DFT results

vacuum-separated HfO$_2$ (-111) slab containing 6 cation layers and constructed from the monoclinic structure (space group P21/c), bare, doped with 1 Nb for Hf and 1 N for O per 44 Å² cell, dopants in the second cation layer | r²SCAN+rVV10 (remark: this method missed its lab check) | segregation energy from the film's middle (negative if favorable) -0.154 eV per Nb